Calculated properties

boron nitride (BN) [F-43m], C–C defect pair (C_B–C_B), charge +1, spin 1/2, about Cs symmetry, nucleus: B with 4 N at 1.54 to 1.60 Å, 2.55 Å from the atom with the most spin, mean of 2 alike / r2SCAN on HSE06 geometries / quadrupole coupling eQVzz/h of ¹¹B: 0.52 MHz / net spin on the atom (in its Voronoi cell): 0.009 electrons